Simulation summary

[HSE06 hybrid DFT] WSn₂S₄Se₂ (P1), atomic ordering with Cm symmetry (remark: doubtful: it includes the strain energy of another functional's geometry): energy relative to the ordered C2/m structure = -29.89 meV atom⁻¹
[HSE06 hybrid DFT] In2BiSe (Imma) (remark: doubtful: it includes the strain energy of another functional's geometry): energy relative to the ordered C2/m structure = 27.61 meV atom⁻¹
[HSE06 hybrid DFT] Li₂TaO₃ (lithium tantalum oxide) (C2/m), atomic ordering with Imm2 symmetry (remark: doubtful: it includes the strain energy of another functional's geometry): energy relative to the ordered C2/m structure = 14.14 meV atom⁻¹
[TM] Sr₂ZrPbO₆ (strontium zirconium lead oxide) (Pmna): energy relative to the ordered C2/m structure = 3.090 meV atom⁻¹
[rev-vdW-DF2] PtSnSe₃ (platinum tin selenide) (P1), atomic ordering with Cm symmetry (remark: doubtful: two programs disagree under rev-vdW-DF2): energy relative to the ordered C2/m structure = 20.68 meV atom⁻¹
[optB88-vdW] RuTeCl (P-1), P-1 order with 62% unlike pairs (remark: doubtful: it includes the strain energy of another functional's geometry): energy relative to the ordered C2/m structure = -1.228 meV atom⁻¹
[MACE-MPA-0 (machine-learned potential)] Ag₂Sb₂MnSe₆ (C2), C2 chemical order, 67% hetero-pairs: energy relative to the ordered C2/m structure = 2.041 meV atom⁻¹
[PBE0] Y₂SnTe₄ (yttrium tin telluride) (P1), atomic ordering with Cm symmetry (remark: doubtful: it includes the strain energy of another functional's geometry): energy relative to the ordered C2/m structure = 2.714 meV atom⁻¹
[DFT (PBEsol)] Sc₂GeSe₄ (P1̄): energy relative to the ordered C2/m structure = 7.847 meV atom⁻¹
[optB88-vdW] GaNbO₄ (gallium niobium oxide) (P1), P1 chemical order, 59% hetero-pairs (remark: doubtful: it includes the strain energy of another functional's geometry): energy relative to the ordered C2/m structure = 76.60 meV atom⁻¹
[HSE06 hybrid DFT] HfZr₂CrC₄ (hafnium zirconium chromium carbide) (P1), atomic ordering with Cm symmetry (remark: doubtful: it includes the strain energy of another functional's geometry): energy relative to the ordered C2/m structure = 6.702 meV atom⁻¹
[optB88-vdW] Sc2IrNi2Pt (C2/c) (remark: doubtful: it includes the strain energy of another functional's geometry): energy relative to the ordered C2/m structure = 12.90 meV atom⁻¹
[CAM-B3LYP] ordered Cs₀.₄Na₀.₂Li₀.₄Br (P1), atomic ordering with P1 symmetry (remark: doubtful: it includes the strain energy of another functional's geometry): energy relative to the ordered C2/m structure = 3.111 meV atom⁻¹
[HSE06 hybrid DFT] Cr₂VNb₂N₅ (chromium vanadium niobium nitride) (P1̄), atomic ordering with P1̄ symmetry (remark: doubtful: it includes the strain energy of another functional's geometry): energy relative to the ordered C2/m structure = -0.519 meV atom⁻¹
[PET-OMat-S (machine-learned potential)] ordered PbS₀.₅Te₀.₅ (Cm): energy relative to the ordered C2/m structure = -6.580 meV atom⁻¹